Simulation summary

PBEsol run on Pt2GeSi [Pmc21], (010) surface, 18.3 Å film (remark: doubtful: it includes the strain energy of another functional's geometry) finished: E_surf = 2.03 J m-2
PBE run on orthorhombic AgPd2Ti(100) surface [Pmmn, No. 59], 4.6 Å thick film finished: E_surf = 1.23 J m-2